Simulation summary

Within the study of adsorption in HSE06+D4 (starting from r2SCAN's structures), the (221) surface of Ni5Be3 [Cmmm] is found to have a hydrogen adsorption energy E_ads at the HSE06-D4 level of -1.08 eV, a CH3 adsorption energy (HSE06+D4) of -0.23 eV and a difference in adsorption energies (H minus CH3) at the HSE06-D4 level of -0.85 eV.
Within r2SCANh, Mg16W7TeO40 [Fmm2] is found to have a calculated bandgap of 3.82 eV.
A (11-1)-oriented surface of Y2O2(O2) [C2/m] was studied in the study of adsorption in HSE06+D4 (starting from r2SCAN's structures), where its OH adsorption energy (HSE06+D4) equals 1.40 eV.
ZnBeO2 [I-42d] was studied in DD-RSH-CAM with spin-orbit coupling, where its calculated bandgap equals 6.37 eV.